compound	symmetry	case	functional	remark	result
Hf5Fe4Cu	P4/mmm	-	LDA (VWN)	-	electronic density of states near the Fermi level (within about 0.2 eV) 0.512 states/eV per atom
FeCo3Au3	R3m, rhombohedral	-	PBEsol	-	electronic density of states near the Fermi level (within about 0.2 eV) 1.195 states/eV per atom; spin polarisation in the vicinity of the Fermi level -74.90 %; largest local magnetic moment (spin contribution) 2.712 μ_B
HfZrNbSb	I4/mmm, tetragonal	-	HISS	-	electronic density of states near the Fermi level (within about 0.2 eV) 0.425 states/eV per atom
Ru2Co2Ag	I4mm, tetragonal	-	rVV10	-	electronic density of states near the Fermi level (within about 0.2 eV) 1.289 states/eV per atom; spin polarisation in the vicinity of the Fermi level 5.30 %; largest local magnetic moment (spin contribution) 0.700 μ_B
LaSn	Cmcm, orthorhombic	sheared by +1.5% between the [100] and [010] axes	PBEsol	-	electronic density of states near the Fermi level (within about 0.2 eV) 0.830 states/eV per atom; average Fermi velocity 3.238 10⁵ m/s; strain energy 0.568 meV per atom; shear stress component 0.391 GPa
Ni5GeSi	P4/mmm	-	HSE06	-	electronic density of states near the Fermi level (within about 0.2 eV) 0.130 states/eV per atom
Nb3Cu	Pm-3n	-	LDA	-	electronic density of states near the Fermi level (within about 0.2 eV) 1.342 states/eV per atom
LaGa2	P6/mmm, hexagonal	uniaxial strain ∥ [1-100]: +2%, transverse dimensions constant	LDA	-	electronic density of states near the Fermi level (within about 0.2 eV) 0.591 states/eV per atom; average Fermi velocity 4.291 10⁵ m/s; strain energy 4.611 meV per atom; longitudinal stress in uniaxial tension (+) or compression (−) 3.298 GPa
TiV5Cr2	I4/mmm	-	WC	-	electronic density of states near the Fermi level (within about 0.2 eV) 1.588 states/eV per atom
ordered Hf0.25Zr0.75Sb0.5P0.5	P3m1, trigonal	biaxially strained by -1.5% in the (10-10) plane, cell otherwise fixed	HSE06	-	electronic density of states near the Fermi level (within about 0.2 eV) 0.182 states/eV per atom; strain energy 9.038 meV per atom; average in-plane normal stress (+ tensile, − compressive) -4.816 GPa
B4N3Sb	Amm2, orthorhombic	with the lattice vectors of B4N3As	GFN1-xTB (tight binding)	-	electronic density of states near the Fermi level (within about 0.2 eV) 0.287 states/eV per atom
Pt3Al	Cmmm, orthorhombic	-	PBEsol	-	electronic density of states near the Fermi level (within about 0.2 eV) 0.501 states/eV per atom; average Fermi velocity 4.566 10⁵ m/s
LiEuBi	P63/mmc, hexagonal	-	r²SCAN	-	electronic density of states near the Fermi level (within about 0.2 eV) 0.999 states/eV per atom; spin polarisation in the vicinity of the Fermi level 99.99 %; largest local magnetic moment (spin contribution) 6.577 μ_B
1T-vanadium diselenide	P-3m1, trigonal	under 1.5 GPa pressure	AM05+SOC	-	electronic density of states near the Fermi level (within about 0.2 eV) 0.628 states/eV per atom; largest local magnetic moment (spin contribution) 0.638 μ_B; largest magnitude of the atomic orbital moment μL 0.006 μ_B
WAsBi	I4/mmm, tetragonal	-	rev-vdW-DF2	-	electronic density of states near the Fermi level (within about 0.2 eV) 0.728 states/eV per atom
Hf	R-3m	-	PBEsol	-	electronic density of states near the Fermi level (within about 0.2 eV) 1.027 states/eV per atom; average Fermi velocity 3.699 10⁵ m/s
Co3Ir	Immm, orthorhombic	-	PBEsol	-	electronic density of states near the Fermi level (within about 0.2 eV) 1.529 states/eV per atom; average Fermi velocity 2.338 10⁵ m/s; spin polarisation in the vicinity of the Fermi level -59.38 %; largest local magnetic moment (spin contribution) 1.786 μ_B
Mo3PtB4	Pmmm, orthorhombic	uniaxially strained by +1.5% along [100]	PBEsol	-	electronic density of states near the Fermi level (within about 0.2 eV) 0.478 states/eV per atom; strain energy 1.901 meV per atom; longitudinal stress in uniaxial tension (+) or compression (−) 4.258 GPa
NbMoCr3C2	Cm, monoclinic	uniaxially strained by -1% along [001]	r²SCAN	doubtful: the average over energy may be far from the value at the Fermi level itself, and can even change the other way	electronic density of states near the Fermi level (within about 0.2 eV) 0.576 states/eV per atom
BaGeF	R-3m	-	EV93	-	electronic density of states near the Fermi level (within about 0.2 eV) 0.100 states/eV per atom
AgAu2Fe4	Cmmm, orthorhombic	-	PBEsol	-	electronic density of states near the Fermi level (within about 0.2 eV) 0.865 states/eV per atom; spin polarisation in the vicinity of the Fermi level -50.88 %; largest local magnetic moment (spin contribution) 2.528 μ_B
ScTiCo2	P4/mmm	-	PBEsol	-	electronic density of states near the Fermi level (within about 0.2 eV) 0.722 states/eV per atom; average Fermi velocity 3.126 10⁵ m/s; spin polarisation in the vicinity of the Fermi level 12.23 %; largest local magnetic moment (spin contribution) 0.620 μ_B
TaTiMn4B2	Amm2	+1.6% uniaxial strain along [100]	SOGGA	-	electronic density of states near the Fermi level (within about 0.2 eV) 0.869 states/eV per atom; spin polarisation in the vicinity of the Fermi level -14.78 %; largest local magnetic moment (spin contribution) 0.327 μ_B
Hf4Fe3Rh	Pmmm, orthorhombic	-	mBEEF	-	electronic density of states near the Fermi level (within about 0.2 eV) 0.548 states/eV per atom; spin polarisation in the vicinity of the Fermi level 49.67 %; largest local magnetic moment (spin contribution) 1.026 μ_B